DFT results

According to r²SCAN, GaAs (space group F-43m) (in shear on (110) along [1-10], other stresses relaxed) has a Ga-As bond length (most elongated bond of this type) under a shear strain of 0% of 2.455 Å, a Ga-As bond length (most elongated bond of this type) under a shear strain of 1.4% of 2.455 Å, a Ga-As bond length (most elongated bond of this type) under a shear strain of 3.5% of 2.456 Å, a Ga-As bond length (most elongated bond of this type) under a shear strain of 7% of 2.458 Å, a Ga-As bond length (most elongated bond of this type) under a shear strain of 10.5% of 2.461 Å and a Ga-As bond length (most elongated bond of this type) under a shear strain of 14% of 2.465 Å.